First-principles data

La2Mg in I4/mmm, #139; PBE; net spin moment: 0.15 μB per atom